Simulation summary

With r2SCAN+D3(BJ), we obtain for monoclinic CaThI6 (C2/m) an E_f of -1.83 eV/atom. With MACE-MPA-0 (machine-learned potential), we obtain for ScGa3Al3N7 (Cm) an E_f of -1.05 eV/atom. With HSE06, we obtain for Ru3Pt5 (P4/mmm) (remark: doubtful: it includes the strain energy of another functional's geometry) an E_f of 0.04 eV/atom. With r2SCAN+D3(BJ), we obtain for monoclinic Al2TeSeS3 (Cm) an E_f of -0.71 eV/atom.